First-principles data

1. AlTiN2 (No. 141), Cl_i, metastable kick-out configuration, Cl on an N site with that N pushed out, coordinated by 3 Al, 3 Ti and 5 N, N relaxed off-lattice, 0.10 Å from nearest ideal N site: DFT-r2SCAN shortest Cl-Al distance 2.28 Å, shortest Cl-Ti distance 2.29 Å, shortest Cl-N distance 2.74 Å